Computed values

trigonal Hf3Zr3C2N4 [#156], neutral zirconium vacancy defect (site 1 of 3), supercell of 36 atoms / HISS / density of states within about 0.4 eV of the Fermi level 0.201 states/eV per atom
tetragonal Au5Zn4Ge [#123], (101) surface, 6.3 Å thick layer / DFT-r2SCAN / surface energy 0.76 J/m²
hexagonal ordered YTe0.5S0.5 [#194], neutral interstitial tellurium, 32-atom host supercell, chemical potentials taken from the elemental phases / DFT-HSE06 (remark: doubtful: it includes the strain energy of another functional's geometry) / defect formation energy 3.35 eV
YNbSe4 [C2/c] / DFT-PBEsol / computed band gap 0.00 eV
orthorhombic ordered Sc0.6Ga0.4N [#71], (010) surface, 8.9 Å thick layer / MS-PBEl (remark: doubtful: it includes the strain energy of another functional's geometry) / surface energy 0.88 J/m²
rhombohedral Au6Zn8Sn [#148] / vdW-DF / density of states within about 0.4 eV of the Fermi level 0.246 states/eV per atom
tetragonal Ta2Ru3IrAl2 [#99], (110) surface, 10.8 Å thick layer / DFT-r2SCAN / work function 4.69 eV
Mg3IrO6 [R-3] / DFT-HSE06 (remark: not the ground state) / computed widest gap near the Fermi level 1.643 eV / computed gap between filled and empty levels 1.643 eV / largest spin moment on one atom 1.498 μB
Ca2MnO3 [Immm] / DFT-r2SCAN / computed band gap 1.62 eV
hexagonal magnesium oxide [#186], (11-20) surface, 4.9 Å thick layer / vdW-DF / ionization potential 5.19 eV [observed: MgO (Fm-3m): ionisation energy 6.7 eV (MIES)]
orthorhombic Ni2SnSb [#59], aluminum-for-antimony substitution, 1 out of 8 / DFT-PBEsol / density of states within about 0.4 eV of the Fermi level 0.478 states/eV per atom
monoclinic In7P2As3Sb2 [#8], aluminum-for-indium substitution (site 1 of 7), 1 out of 21 / r2SCANh (remark: doubtful: the cell isn't fully relaxed) / computed gap between filled and empty levels 0.149 eV
rhombohedral Mg25Sn2Te27 [#160], well-separated dopants / PBEsol0 (remark: doubtful: it includes the strain energy of another functional's geometry) / interaction energy of the pair (negative for attraction) -0.051 eV
Sc3AgIn2 [P4/mmm], neutral Sc vacancy (12-fold site), 24-atom cell, from the pure elements / DFT-HSE06 (remark: doubtful: it includes the strain energy of another functional's geometry) / defect formation energy 1.41 eV
orthorhombic Sr2IrAuIn4 [#38], (010) surface, 6.7 Å thick layer / DFT (LDA) (remark: doubtful: it includes the strain energy of another functional's geometry) / surface energy 1.17 J/m²
trigonal KLiMnCl6 [#149], (11-20) surface, 12.5 Å thick layer / r2SCAN+rVV10 / net moment 0.33 μB per atom